Computed values

Calculations on rhombohedral Sn3AsO4F3 (R3) with DFT (PBEsol) (remark: without LO-TO splitting) yield a top optical phonon of 808 cm⁻¹.
Calculations on Hg2GeSnBi4 (I-4) with r2SCAN meta-GGA (remark: without LO-TO splitting) yield a top optical phonon of 176 cm⁻¹.
With r2SCAN+D3(BJ), we obtain for orthorhombic NOF (P212121) (at 3 GPa) (remark: doubtful: the cells may differ in a second way, such as a distortion that only some of them made, so their differences needn't come from the stated change; without LO-TO splitting) a top optical phonon of 2167 cm⁻¹.
With SevenNet-0+D3(BJ) (machine-learned potential), we obtain for tetragonal RbNaCdS2 (I-4m2) (remark: without LO-TO splitting) a top optical phonon of 275 cm⁻¹.
With DFT (PBEsol), we obtain for hexagonal RbScO2 (P63/mmc) ([1-100] axis strained uniaxially by +1%) (remark: without LO-TO splitting) a top optical phonon of 580 cm⁻¹.
With DFT (PBEsol), we obtain for tetragonal Sc2HfMn (P4/mmm) (remark: without LO-TO splitting) a top optical phonon of 218 cm⁻¹.
Calculations on orthorhombic CsBrF2 (Pnnm) (biaxial ε∥ = +1.5%, (010) plane) with r2SCAN meta-GGA (remark: without LO-TO splitting) yield a top optical phonon of 449 cm⁻¹.
With MACE-MPA-0 (machine-learned potential), we obtain for Ga3B4P7 (I-4m2) (at 1.5 GPa) (remark: without LO-TO splitting) a top optical phonon of 518 cm⁻¹.